Simulation summary

Calculations on W replacing Nb in NbB$_{2}$ (space group P6/mmm) with DFT-r2SCAN yield a Bader charge on W of 1.08 e, a magnetic moment on the W atom of 0 μ_B, a relaxation volume ΔV$_{rel}$ of -1.7 Å3, a shortest W-B interatomic distance of 2.43 Å and a shortest W-Nb interatomic distance of 3.10 Å.
With DFT-r2SCAN, we obtain for C replacing S next to W replacing Mo in molybdenite (MoS$_{2}$) (space group P6$_{3}$/mmc) (2H polytype, at the measured lattice, charge 0, atom: W with 1 C at 2.02 Å and 5 S at 2.40 to 2.44 Å, part of the defect) a QTAIM atomic charge of W in the ground state of 1.48 e.
With r2SCAN on r2SCAN+rVV10 geometries, we obtain for a surface W atom (bonded to 10 W, and to N of the adsorbate; 0.1 Å above the adsorbate-free surface's top heavy atom) beside intact adsorbed HNMe2 on bare (110)-oriented tungsten surface (coverage 0.88 per nm²) an atoms-in-molecules (AIM) charge on W in the ground state of 0.23 e and a QTAIM charge of W in the presence of the core hole, including the hole's charge of -0.34 e.
With DFT-r2SCAN, we obtain for W on Al's site in ScAl (space group Pm-3m) a Bader charge on W of -2.02 e, a magnetic moment on the W atom of 0 μ_B, a relaxation volume ΔV$_{rel}$ of -1.2 Å3, a shortest W-Sc interatomic distance of 2.89 Å and a shortest W-Al interatomic distance of 3.28 Å.
Calculations on vacancy-mediated migration of W in Al$_{3}$Ti (space group I4/mmm) (starting from W on Al's site and a vacancy of Al, whose lowest pair has W moved to Ti's site) with DFT-r2SCAN yield a q$_{Bader}$(W) at the transition state of -2.26 e, a local magnetic moment on W in the transition state of 0 μ_B, a defect relaxation volume in the saddle-point configuration of -1.8 Å3, a closest W-Al contact in the saddle-point configuration of 2.69 Å and a closest W-Ti contact in the saddle-point configuration of 2.75 Å.